monoclinic HfO2, As substitutional on O, charge -1, on the O site with 3 Hf at 2.04 to 2.14 Å by r2SCAN meta-GGA -> average partial charge from Bader analysis of 2 hafnium atoms 2.4 Å away from the defect center 2.44 e, Hf Bader charge (one atom, 2.6 Å from the defect center) 2.50 e, O Bader charge (one atom, 2.7 Å from the defect center) -1.30 e, O Bader charge averaged over 2 atoms of the type with the lower signed value among 2 types 2.8 Å from the defect center -1.36 e, net Bader charge of one oxygen atom located 2.8 Å from the center of the defect, for the higher-valued of 2 kinds of site there -1.30 e, Hf Bader charge (one atom, 2.8 Å from the defect center) 2.59 e
InGaZnO4 (P2/m), N–W complex (N_O–W_In), Ga and Zn ordered in rows, charge +2, on the In site with 6 O at 2.17 to 2.23 Å and the O site with 1 Ga at 1.94 Å and 3 In at 2.21 to 2.23 Å, atom: N with 1 W at 1.80 Å, 1 Ga at 2.05 Å and 2 In at 2.41 to 2.42 Å, part of the defect by r2SCAN meta-GGA -> ground-state Bader charge of N -1.36 e
vapor-phase elimination of atomic Br from GaH2Br to give GaH2 by ωB97M-V//ωB97X-D3(BJ) (remark: not checked against measurements) -> 0 K bond dissociation energy 3.89 eV
decomposition of surface-bound CI into carbon and I adatoms on Ru(0001) by rev-vdW-DF2 (remark: this method missed its lab check; no saddle was found on the path) -> energy barrier of the proposed pathway from the adsorbed reactant 0.00 eV